First-principles data

According to r²SCAN, ZnIr$_{2}$V [P4/mmm, #123] has a μ$_{0M}$ of 0.13 T and a spin polarization at E$_{F}$ of 19 %.
According to r2SCAN+U, LiTlNpF6 [P-31c] has a μ$_{0M}$ of 0.21 T.
At the r2SCAN+rVV10 level, CrCs$_{3}$Se$_{2}$S$_{2}$ [Fmm2, #42] shows a μ$_{0M}$ of 0.040 T and a spin polarization at E$_{F}$ of 100 %.
According to r²SCAN, Sr2CaTaO6 [C2/m] has a μ$_{0M}$ of 0.081 T and a spin polarization at E$_{F}$ of -100 %.